Relaxed structures from a DFT study of an O vacancy near the interface of GeO2 on Ge(001)

They can include metastable forms and reference structures, such as a clean host or a free molecule. Learned potentials proposed many of the starting structures, and made any amorphous part.

A reaction's end (ClGe124H7O62), relaxed in r2SCAN:
194
Lattice="11.3532 0 0 0 11.3532 0 0.4811 -0.3806 28.5721" pbc="T T T"
O 5.026 4.818 0.105
H 4.377 9.261 0.064
O 5.804 0.559 0.592
O 3.174 2.828 0.818
O 8.585 8.226 0.791
H 11.154 5.429 1.019
Ge 7.225 1.368 1.314
Ge 2.042 7.433 1.287
Ge 9.768 9.47 1.311
Ge 1.979 1.652 1.431
Ge 4.295 4.027 1.512
Ge 10.194 4.356 1.53
Ge 3.877 9.164 1.486
Ge 7.461 7.109 1.664
Ge 8.62 11.192 2.649
Ge 2.962 5.636 2.747
Ge 0.207 8.399 2.653
Ge 3.066 11.18 2.695
Ge 0.197 2.752 2.757
Ge 5.931 2.791 2.831
Ge 5.748 8.357 2.863
Ge 8.756 5.595 3.027
Ge 10.087 1.265 4.088
Ge 1.537 9.884 4.144
Ge 4.502 1.259 4.154
Ge 1.57 4.202 4.193
Ge 7.204 9.865 4.171
Ge 7.273 4.171 4.319
Ge 4.411 6.91 4.282
Ge 10.233 7.049 4.263
Ge 3.041 2.732 5.533
Ge 8.726 2.693 5.601
Ge 2.975 8.43 5.579
Ge 8.698 8.465 5.567
Ge 0.131 11.262 5.591
Ge 0.221 5.592 5.683
Ge 5.831 5.551 5.719
Ge 5.87 11.264 5.657
Ge 1.588 1.342 6.967
Ge 10.125 4.144 7.026
Ge 7.297 7.036 7.01
Ge 4.418 9.831 7.013
Ge 10.085 9.854 7.047
Ge 7.301 1.318 7.06
Ge 4.411 4.11 7.074
Ge 1.622 7.016 7.077
Ge 2.999 -0.079 8.393
Ge 0.205 2.747 8.439
Ge 8.698 5.588 8.406
Ge 5.864 8.432 8.434
Ge 8.697 -0.088 8.495
Ge 5.867 2.723 8.47
Ge 3.025 5.578 8.487
Ge 0.164 8.423 8.455
Ge 7.291 4.192 9.837
Ge 1.613 9.852 9.832
Ge 4.405 1.313 9.853
Ge 10.148 1.337 9.878
Ge 1.593 4.155 9.904
Ge 4.479 7.003 9.871
Ge 10.098 6.982 9.866
Ge 7.251 9.85 9.895
Ge 8.73 2.808 11.245
Ge 3.059 8.46 11.248
Ge 0.227 -0.097 11.27
Ge 5.79 -0.091 11.291
Ge 3.039 2.741 11.313
Ge 5.874 5.566 11.287
Ge 11.518 5.581 11.307
Ge 8.667 8.393 11.28
Ge 7.216 1.431 12.575
Ge 1.667 7.014 12.632
Ge 10.152 9.806 12.629
Ge 1.633 1.298 12.731
Ge 4.472 4.165 12.74
Ge 7.24 6.988 12.731
Ge 10.111 4.173 12.766
Ge 4.401 9.857 12.783
Ge 8.642 -0.045 13.819
Ge 11.588 2.722 14.122
Ge 3.053 5.618 14.106
Ge 0.267 8.394 14.061
Ge 5.905 2.78 14.185
Ge 8.66 5.614 14.173
Ge 5.786 8.376 14.172
Ge 3.019 -0.068 14.275
Ge 10.008 1.267 15.311
Ge 7.326 9.898 15.287
Ge 1.685 4.176 15.503
Ge 10.24 6.953 15.492
Ge 4.554 1.315 15.664
Ge 7.234 4.272 15.698
Ge 4.307 7.039 15.707
Ge 1.546 9.808 15.666
Ge 9.283 9.005 16.404
Ge 10.926 10.857 16.678
Ge 8.955 2.895 16.77
Ge 6.026 -0.22 16.901
Ge 3.34 3.065 16.949
Ge 11.363 5.256 16.894
O 10.506 3.701 17.021
Ge 5.639 5.556 17.188
Ge 2.863 8.439 17.253
O 4.404 4.334 17.622
H 6.911 0.577 17.86
Cl 8.642 5.77 17.935
H 8.343 7.518 17.872
O 8.453 8.536 18.052
O 10.842 0.21 18.311
O 8.494 2.187 18.338
H 0.426 5.648 18.294
Ge 4.644 9.707 18.327
O 2.517 2.418 18.381
O 1.983 7.534 18.592
O 3.943 11.048 19.245
Ge 6.206 6.994 19.511
O 5.428 8.596 19.471
O 6.625 3.817 19.573
O 10.634 7.521 19.59
Ge 8.185 3.013 19.833
Ge 9.106 8.348 19.776
Ge 0.939 8.06 19.907
O 0.993 9.804 19.87
Ge 10.945 10.849 19.887
Ge 2.518 2.865 20.068
O 9.549 4.01 20.25
O 9.459 9.969 20.308
O 1.021 3.666 20.428
O 3.752 4.044 20.41
O 7.759 7.471 20.386
Ge 5.419 4.329 20.769
Ge 3.907 0.172 20.91
O 11.255 0.811 20.95
O 5.55 6.064 20.89
O 2.704 1.424 21.036
O 7.986 1.863 21.136
O 5.513 0.707 21.339
Ge 10.905 3.872 21.336
O 1.333 7.563 21.534
O 3.482 10.151 21.884
Ge 6.54 1.872 22.122
O 10.922 5.427 22.081
O 5.873 3.494 22.24
O 5.685 8.384 22.581
Ge 11.122 1.1 22.669
O 10.635 2.773 22.665
Ge 0.461 6.707 22.808
Ge 4.411 9.452 23.18
O 9.96 -0.032 23.256
O 3.353 2.729 23.527
O 10.469 7.553 23.607
O 1.187 0.93 23.683
O 6.994 1.453 23.736
O 7.73 6.42 23.704
Ge 6.131 7.16 23.777
H 3.897 3.431 23.906
O 1.717 6.209 23.925
O 4.694 6.114 23.973
O 3.222 8.588 24.123
O 5.005 10.793 24.137
Ge 2.065 2.167 24.559
Ge 9.262 6.721 24.61
Ge 3.206 6.9 24.571
Ge 6.542 0.048 24.658
O 7.902 10.295 24.68
Ge 9.498 -0.318 24.927
O 1.02 3.522 24.89
O 10.077 5.245 25.094
O 6.035 8.216 25.186
O 10.514 9.765 25.537
H 9.48 0.929 25.784
O 2.806 1.447 25.968
Ge 11.26 4.294 25.974
O 8.756 7.627 26.035
O 6.392 0.658 26.292
O 3.108 6.684 26.305
Ge 7.11 8.01 26.535
O 1.727 10.13 26.511
O 10.388 2.995 26.78
O 11.805 7.694 26.908
Ge 11.533 9.414 26.887
Ge 2.658 0.125 27.082
O 0.876 5.079 27.212
O 6.411 6.603 27.289
Ge 1.745 6.608 27.433
O 6.922 9.449 27.513
O 4.197 10.762 27.507
O 8.143 4.358 27.65
Ge 5.939 10.924 27.572
Ge 9.373 3.222 28.207
Ge 6.967 5.407 28.445
O 10.802 9.906 28.403
O 1.777 0.673 28.491
O 8.609 1.653 28.508

A reaction's end (ClGe124H7O62), relaxed in r2SCAN:
194
Lattice="11.3532 0 0 0 11.3532 0 0.4811 -0.3806 28.5721" pbc="T T T"
O 5.031 4.812 0.103
H 4.38 9.268 0.066
O 5.801 0.552 0.595
O 3.177 2.825 0.816
O 8.585 8.227 0.788
H 11.154 5.423 1.009
Ge 7.222 1.368 1.314
Ge 2.045 7.435 1.283
Ge 9.769 9.47 1.312
Ge 1.981 1.652 1.439
Ge 4.297 4.024 1.512
Ge 10.196 4.354 1.531
Ge 3.881 9.167 1.489
Ge 7.463 7.111 1.665
Ge 8.622 11.194 2.648
Ge 2.964 5.635 2.746
Ge 0.209 8.399 2.654
Ge 3.068 11.18 2.702
Ge 0.2 2.752 2.762
Ge 5.931 2.789 2.834
Ge 5.75 8.358 2.866
Ge 8.759 5.595 3.027
Ge 10.09 1.264 4.092
Ge 1.54 9.882 4.148
Ge 4.505 1.258 4.16
Ge 1.574 4.203 4.196
Ge 7.207 9.865 4.174
Ge 7.278 4.17 4.322
Ge 4.414 6.909 4.283
Ge 10.236 7.047 4.267
Ge 3.044 2.732 5.538
Ge 8.731 2.692 5.605
Ge 2.98 8.428 5.583
Ge 8.701 8.465 5.571
Ge 0.134 11.26 5.595
Ge 0.226 5.59 5.688
Ge 5.835 5.551 5.721
Ge 5.875 11.262 5.661
Ge 1.593 1.341 6.972
Ge 10.131 4.141 7.031
Ge 7.299 7.036 7.016
Ge 4.423 9.829 7.018
Ge 7.307 1.316 7.065
Ge 4.417 4.11 7.078
Ge 1.628 7.014 7.082
Ge 10.089 9.852 7.052
Ge 3.005 -0.08 8.397
Ge 0.211 2.743 8.448
Ge 8.705 5.588 8.409
Ge 5.866 8.432 8.444
Ge 8.703 -0.089 8.502
Ge 5.874 2.722 8.473
Ge 3.032 5.577 8.495
Ge 0.168 8.42 8.459
Ge 7.301 4.19 9.839
Ge 1.617 9.85 9.834
Ge 4.413 1.312 9.855
Ge 10.155 1.332 9.889
Ge 1.602 4.155 9.912
Ge 4.48 7.003 9.886
Ge 10.104 6.98 9.872
Ge 7.257 9.849 9.905
Ge 0.232 -0.109 11.28
Ge 5.796 -0.088 11.299
Ge 3.051 2.739 11.318
Ge 8.739 2.809 11.252
Ge 5.889 5.566 11.289
Ge 11.524 5.58 11.315
Ge 8.677 8.393 11.289
Ge 3.051 8.459 11.261
Ge 7.23 1.431 12.583
Ge 10.16 9.797 12.65
Ge 1.645 1.29 12.729
Ge 4.487 4.168 12.74
Ge 1.649 7.024 12.654
Ge 7.253 6.986 12.738
Ge 10.123 4.169 12.777
Ge 4.4 9.859 12.784
Ge 8.65 -0.049 13.827
Ge 0.246 2.705 14.123
Ge 3.064 5.628 14.093
Ge 0.248 8.384 14.112
Ge 5.922 2.786 14.191
Ge 8.684 5.621 14.188
Ge 5.793 8.383 14.161
Ge 3.019 -0.071 14.285
Ge 10.036 1.236 15.324
Ge 7.353 9.871 15.277
Ge 1.709 4.17 15.479
Ge 10.216 6.951 15.57
Ge 4.578 1.31 15.659
Ge 7.259 4.28 15.704
Ge 4.32 7.046 15.69
Ge 1.533 9.823 15.688
Ge 9.192 8.941 16.549
Ge 10.868 10.786 16.701
Ge 9.001 2.9 16.752
Ge 3.389 3.09 16.92
Ge 11.399 5.237 16.887
Ge 6.057 11.122 16.875
O 10.556 3.671 17.077
Ge 5.671 5.594 17.175
Ge 2.885 8.451 17.234
O 4.438 4.36 17.622
H 6.934 0.572 17.833
O 8.364 8.855 18.127
Cl 8.728 5.676 18.16
O 10.774 0.168 18.332
O 8.555 2.161 18.339
H 0.518 5.614 18.275
Ge 4.679 9.704 18.302
O 2.557 2.431 18.351
O 2.02 7.533 18.57
O 3.985 11.055 19.226
Ge 6.304 7.025 19.446
O 10.645 7.56 19.444
O 5.436 8.581 19.445
O 6.528 3.721 19.528
H 9.494 4.779 19.629
Ge 9.087 8.389 19.651
Ge 8.064 2.925 19.786
Ge 0.929 8.087 19.835
O 1.044 9.829 19.817
Ge 10.948 10.814 19.907
Ge 2.533 2.861 20.029
O 0.979 3.615 20.341
O 9.495 4.007 20.298
O 3.692 4.093 20.441
O 7.798 7.484 20.381
O 9.569 9.879 20.478
Ge 5.377 4.355 20.739
O 5.597 6.068 20.804
Ge 3.92 0.176 20.884
O 11.277 0.796 20.959
O 2.724 1.439 21.018
O 7.99 1.909 21.185
O 5.518 0.745 21.325
Ge 10.994 3.87 21.388
O 1.291 7.6 21.485
O 3.487 10.173 21.876
O 10.928 5.458 22.01
Ge 6.505 1.908 22.148
O 5.861 3.539 22.216
O 10.602 2.761 22.642
O 5.679 8.392 22.568
Ge 11.128 1.077 22.669
Ge 0.449 6.76 22.772
Ge 4.409 9.461 23.169
O 9.934 0.01 23.288
O 3.35 2.755 23.538
O 10.444 7.556 23.583
O 1.199 0.947 23.673
O 7.715 6.412 23.691
O 6.957 1.493 23.758
Ge 6.122 7.163 23.757
H 3.876 3.473 23.91
O 4.678 6.119 23.936
O 1.704 6.225 23.87
O 3.212 8.598 24.104
O 4.997 10.805 24.128
Ge 3.192 6.906 24.54
Ge 2.063 2.184 24.568
Ge 9.245 6.723 24.595
Ge 6.523 0.068 24.667
O 7.883 10.318 24.68
O 0.989 3.526 24.861
Ge 9.479 -0.308 24.956
O 10.072 5.245 25.058
O 6.022 8.208 25.174
O 10.495 9.763 25.536
H 9.459 0.923 25.836
O 2.794 1.47 25.981
Ge 11.243 4.301 25.965
O 8.741 7.626 26.02
O 6.372 0.671 26.301
O 3.094 6.669 26.27
Ge 7.094 8.007 26.526
O 1.706 10.161 26.487
O 10.377 3.002 26.772
O 0.46 7.703 26.882
Ge 11.528 9.42 26.88
Ge 2.648 0.136 27.086
O 0.866 5.087 27.195
O 6.402 6.603 27.289
Ge 1.745 6.612 27.421
O 6.913 9.454 27.494
O 4.184 10.76 27.497
O 8.148 4.371 27.646
Ge 5.926 10.925 27.576
Ge 9.368 3.225 28.208
Ge 6.966 5.41 28.447
O 10.804 9.903 28.401
O 1.772 0.673 28.499
O 8.595 1.659 28.501

A reaction's end (ClGe124H7O62), relaxed in r2SCAN:
194
Lattice="11.3532 0 0 0 11.3532 0 0.4811 -0.3806 28.5721" pbc="T T T"
O 4.962 4.846 0.095
H 4.325 9.255 0.069
O 5.928 0.343 0.55
O 3.125 2.827 0.823
O 8.545 8.264 0.782
H 11.097 5.431 1.009
Ge 7.221 1.319 1.292
Ge 2.035 7.431 1.311
Ge 9.746 9.482 1.309
Ge 1.926 1.664 1.459
Ge 4.256 4.028 1.499
Ge 10.137 4.369 1.538
Ge 3.837 9.181 1.498
Ge 7.389 7.133 1.574
Ge 0.17 8.386 2.645
Ge 3.008 11.184 2.71
Ge 8.61 11.192 2.672
Ge 0.144 2.771 2.77
Ge 5.885 2.752 2.784
Ge 2.933 5.628 2.762
Ge 5.708 8.36 2.849
Ge 8.665 5.616 2.983
Ge 10.052 1.274 4.106
Ge 1.485 9.873 4.146
Ge 4.454 1.257 4.151
Ge 1.522 4.209 4.204
Ge 10.157 7.048 4.242
Ge 7.162 9.863 4.167
Ge 7.216 4.153 4.276
Ge 4.378 6.912 4.279
Ge 2.989 2.728 5.535
Ge 8.666 2.699 5.592
Ge 2.928 8.423 5.576
Ge 8.642 8.462 5.571
Ge 11.439 11.255 5.595
Ge 5.785 5.529 5.695
Ge 0.148 5.596 5.675
Ge 5.818 11.258 5.652
Ge 1.536 1.334 6.971
Ge 10.055 4.146 7.026
Ge 7.233 7.015 6.998
Ge 4.362 9.828 7.014
Ge 10.031 9.854 7.047
Ge 7.244 1.319 7.053
Ge 4.362 4.109 7.066
Ge 1.56 7.016 7.068
Ge 2.937 -0.089 8.402
Ge 11.487 2.737 8.429
Ge 8.627 5.588 8.416
Ge 5.797 8.408 8.424
Ge 8.636 -0.089 8.489
Ge 5.808 2.719 8.468
Ge 2.966 5.572 8.473
Ge 11.46 8.424 8.456
Ge 4.348 1.308 9.849
Ge 10.079 1.335 9.884
Ge 1.528 4.149 9.875
Ge 7.217 4.188 9.851
Ge 4.396 7.004 9.881
Ge 10.028 6.992 9.861
Ge 1.545 9.849 9.85
Ge 7.199 9.818 9.869
Ge 5.727 -0.141 11.248
Ge 11.497 -0.106 11.288
Ge 2.95 2.729 11.293
Ge 8.661 2.803 11.26
Ge 5.795 5.572 11.297
Ge 11.454 5.579 11.266
Ge 2.968 8.445 11.282
Ge 8.623 8.412 11.3
Ge 7.154 1.351 12.528
Ge 1.567 1.28 12.736
Ge 4.337 4.182 12.717
Ge 10.08 4.189 12.744
Ge 1.513 7.023 12.655
Ge 7.191 6.993 12.724
Ge 10.084 9.829 12.702
Ge 4.343 9.852 12.779
Ge 8.576 -0.023 13.906
Ge 5.748 2.667 14.027
Ge 11.528 2.719 14.119
Ge 2.879 5.622 14.111
Ge 8.659 5.64 14.144
Ge 5.75 8.395 14.163
Ge 11.529 8.409 14.167
Ge 2.932 -0.103 14.281
Ge 7.21 4.071 15.344
Ge 10.016 1.269 15.39
Ge 7.274 9.882 15.356
Ge 4.433 1.314 15.641
Ge 1.56 4.152 15.578
Ge 10.104 7.024 15.624
Ge 4.194 7.073 15.618
Ge 1.538 9.79 15.772
Ge 5.607 5.365 16.57
Ge 9.13 9.026 16.669
Ge 8.828 2.902 16.751
Ge 10.881 10.826 16.767
Ge 5.957 -0.143 16.864
Ge 11.244 5.302 16.944
Ge 3.313 3.091 16.998
O 9.891 4.205 17.239
Ge 2.928 8.425 17.404
O 4.573 4.258 17.492
H 6.841 0.717 17.766
Cl 6.956 6.506 17.872
O 8.295 2.287 18.328
H 0.395 5.596 18.34
O 8.382 9.055 18.286
O 10.848 0.279 18.375
Ge 4.657 9.94 18.47
O 2.625 2.717 18.586
O 1.953 7.413 18.584
O 3.82 -0.039 19.244
O 10.487 7.571 19.492
O 1.06 9.72 19.62
Ge 0.824 8 19.82
Ge 9.076 8.612 19.818
O 5.696 9.439 19.812
Ge 8.454 3.082 19.87
O 7.1 4.21 19.925
H 5.053 6.991 19.866
Ge 11.134 10.881 19.923
O 10.065 3.731 20.035
Ge 2.928 3.202 20.241
O 4.233 4.376 20.414
Ge 6.038 7.874 20.594
O 9.735 10.046 20.592
O 7.808 7.856 20.739
O 1.487 4.003 20.806
Ge 4.098 0.329 20.925
O 0.4 0.721 21.007
O 8.243 1.892 21.138
Ge 5.834 4.454 21.116
O 3.2 1.788 21.228
O 5.792 0.581 21.305
Ge 11.191 3.874 21.367
O 1.194 7.586 21.48
O 6.129 6.042 21.79
O 3.554 10.322 21.887
Ge 6.8 1.75 22.111
O 10.842 5.401 22.098
O 6.021 3.287 22.384
O 5.597 8.31 22.356
O 10.859 2.719 22.626
Ge 11.403 1.065 22.688
Ge 11.73 6.721 22.787
Ge 4.447 9.484 23.127
O 10.21 -0.048 23.257
Ge 6.125 6.749 23.503
O 10.387 7.534 23.6
O 1.459 0.958 23.716
O 7.282 1.287 23.703
O 3.529 2.916 23.773
O 7.771 6.117 23.815
O 4.552 5.981 23.948
O 1.649 6.275 23.909
O 3.261 8.579 24.005
O 5.181 10.698 24.125
H 3.916 3.71 24.164
Ge 3.168 6.909 24.537
Ge 9.255 6.637 24.631
Ge 6.723 -0.052 24.65
Ge 2.198 2.238 24.656
O 8.072 10.191 24.659
O 6.08 8.025 24.788
O 1.032 3.499 24.928
Ge 9.655 10.971 24.89
O 10.175 5.253 25.17
O 10.645 9.69 25.514
H 9.595 0.851 25.769
Ge 11.317 4.278 26.045
O 8.705 7.591 26.008
O 2.841 1.481 26.089
O 6.479 0.586 26.26
O 3.084 6.793 26.281
Ge 6.99 7.882 26.271
O 1.78 10.083 26.592
O 10.415 2.994 26.838
Ge 11.565 9.388 26.939
Ge 2.648 0.129 27.147
O 6.308 6.474 27.055
O 11.785 7.666 27.053
O 0.985 5.045 27.254
O 6.689 9.281 27.27
Ge 1.783 6.609 27.47
Ge 5.943 10.853 27.512
O 8.089 4.322 27.634
O 4.204 10.829 27.577
Ge 9.336 3.217 28.216
Ge 6.896 5.422 28.33
O 10.762 9.934 28.401
O 1.722 0.647 28.537
O 8.59 1.637 28.498

A reaction's end (ClGe124H7O62), relaxed in HSE06:
194
Lattice="11.3532 0 0 0 11.3532 0 0.4811 -0.3806 28.5721" pbc="T T T"
O 5.02 4.845 0.143
H 4.352 9.286 0.078
O 5.818 0.547 0.585
O 8.587 8.241 0.823
O 3.171 2.836 0.855
H 11.169 5.432 1.034
Ge 7.218 1.358 1.329
Ge 2.039 7.429 1.301
Ge 9.773 9.477 1.333
Ge 1.978 1.658 1.448
Ge 4.291 4.034 1.533
Ge 10.199 4.365 1.542
Ge 3.868 9.168 1.507
Ge 7.462 7.117 1.672
Ge 0.205 8.397 2.668
Ge 3.056 11.183 2.715
Ge 8.617 11.193 2.667
Ge 0.193 2.754 2.769
Ge 5.924 2.785 2.84
Ge 2.957 5.639 2.766
Ge 5.745 8.357 2.874
Ge 8.753 5.598 3.036
Ge 10.084 1.267 4.099
Ge 4.496 1.259 4.166
Ge 1.565 4.202 4.205
Ge 1.531 9.882 4.157
Ge 7.199 9.864 4.183
Ge 7.27 4.169 4.325
Ge 4.408 6.913 4.293
Ge 10.23 7.049 4.275
Ge 3.037 2.733 5.541
Ge 8.723 2.694 5.607
Ge 2.972 8.431 5.586
Ge 8.695 8.466 5.573
Ge 0.125 11.261 5.6
Ge 5.828 5.55 5.724
Ge 0.217 5.592 5.692
Ge 5.867 11.264 5.665
Ge 1.585 1.343 6.971
Ge 10.121 4.143 7.032
Ge 7.295 7.035 7.013
Ge 4.414 9.831 7.019
Ge 7.298 1.319 7.065
Ge 4.408 4.109 7.078
Ge 1.619 7.017 7.082
Ge 10.079 9.854 7.053
Ge 2.995 -0.078 8.396
Ge 0.202 2.745 8.442
Ge 8.696 5.59 8.408
Ge 5.862 8.432 8.434
Ge 8.693 -0.087 8.498
Ge 5.864 2.723 8.473
Ge 3.021 5.577 8.489
Ge 0.159 8.423 8.457
Ge 7.288 4.193 9.836
Ge 1.608 9.853 9.831
Ge 4.402 1.313 9.854
Ge 10.145 1.337 9.878
Ge 1.59 4.155 9.905
Ge 4.476 7.003 9.868
Ge 10.095 6.983 9.867
Ge 7.247 9.85 9.896
Ge 8.729 2.809 11.241
Ge 3.057 8.461 11.241
Ge 0.222 -0.098 11.269
Ge 5.787 -0.091 11.291
Ge 3.035 2.74 11.312
Ge 5.869 5.566 11.281
Ge 11.515 5.582 11.305
Ge 8.663 8.395 11.28
Ge 7.214 1.435 12.568
Ge 1.667 7.015 12.624
Ge 10.149 9.807 12.628
Ge 1.627 1.298 12.727
Ge 4.468 4.166 12.733
Ge 7.233 6.99 12.723
Ge 10.108 4.172 12.761
Ge 4.394 9.857 12.777
Ge 8.638 -0.042 13.814
Ge 11.585 2.724 14.119
Ge 3.051 5.622 14.098
Ge 0.27 8.395 14.051
Ge 5.905 2.784 14.174
Ge 8.654 5.614 14.158
Ge 5.778 8.376 14.163
Ge 3.013 -0.069 14.267
Ge 10.002 1.272 15.306
Ge 7.314 9.903 15.273
Ge 1.683 4.179 15.494
Ge 10.235 6.954 15.469
Ge 4.547 1.321 15.642
Ge 7.23 4.279 15.685
Ge 4.309 7.037 15.7
Ge 1.543 9.807 15.659
Ge 9.282 9.012 16.369
Ge 10.921 10.857 16.666
Ge 8.947 2.904 16.759
Ge 6.014 -0.21 16.885
Ge 3.343 3.067 16.931
Ge 11.352 5.26 16.872
O 10.498 3.707 16.973
Ge 5.643 5.553 17.176
Ge 2.862 8.434 17.24
O 4.415 4.325 17.595
H 6.903 0.588 17.841
H 8.347 7.545 17.837
Cl 8.638 5.776 17.87
O 8.485 8.541 18.03
O 10.809 0.162 18.312
O 8.485 2.21 18.326
H 0.412 5.651 18.272
Ge 4.644 9.704 18.306
O 2.54 2.403 18.361
O 1.983 7.521 18.567
O 3.968 11.02 19.265
O 5.469 8.569 19.383
Ge 6.211 6.964 19.457
O 6.629 3.833 19.569
O 10.637 7.49 19.576
Ge 8.18 3.024 19.823
Ge 9.113 8.315 19.751
O 0.982 9.766 19.832
Ge 0.939 8.03 19.883
Ge 10.942 10.81 19.885
Ge 2.52 2.849 20.042
O 9.544 4.007 20.251
O 7.763 7.424 20.322
O 9.473 9.917 20.317
O 1.008 3.619 20.386
O 3.747 4.028 20.384
Ge 5.405 4.332 20.744
O 5.523 6.063 20.829
Ge 3.924 0.166 20.917
O 11.29 0.746 20.957
O 2.735 1.425 21.021
O 7.969 1.879 21.121
Ge 10.912 3.854 21.312
O 5.515 0.716 21.356
O 1.317 7.551 21.514
O 3.507 10.159 21.905
Ge 6.537 1.89 22.118
O 10.97 5.391 22.078
O 5.866 3.505 22.211
O 10.647 2.741 22.622
O 5.682 8.37 22.589
Ge 11.159 1.082 22.662
Ge 0.467 6.696 22.797
Ge 4.429 9.451 23.195
O 10.019 -0.048 23.278
O 3.357 2.785 23.567
O 10.464 7.515 23.596
O 1.226 0.959 23.67
O 6.981 1.483 23.734
O 7.724 6.409 23.7
Ge 6.13 7.147 23.776
O 1.729 6.229 23.91
H 3.896 3.48 23.955
O 4.692 6.114 23.982
O 3.251 8.587 24.142
O 5.041 10.785 24.14
Ge 2.071 2.192 24.574
Ge 9.254 6.704 24.603
Ge 3.21 6.902 24.577
Ge 6.556 0.078 24.661
O 7.917 10.339 24.674
Ge 9.519 -0.312 24.936
O 0.995 3.513 24.911
O 10.063 5.24 25.115
O 6.046 8.199 25.179
O 10.489 9.763 25.593
H 9.515 0.948 25.776
O 2.799 1.471 25.984
Ge 11.245 4.294 25.992
O 8.741 7.615 26.015
O 6.395 0.662 26.297
O 3.095 6.672 26.304
Ge 7.107 8.004 26.53
O 1.706 10.182 26.508
O 10.377 3.007 26.806
Ge 11.542 9.433 26.915
O 0.486 7.725 26.951
Ge 2.662 0.147 27.089
O 0.859 5.097 27.214
O 6.423 6.605 27.299
Ge 1.75 6.605 27.446
O 6.9 9.446 27.491
O 4.199 10.778 27.495
Ge 5.938 10.926 27.569
O 8.125 4.341 27.692
Ge 9.367 3.222 28.231
O 10.832 9.909 28.44
O 1.797 0.683 28.505
Ge 6.962 5.413 28.457
O 8.626 1.655 28.555
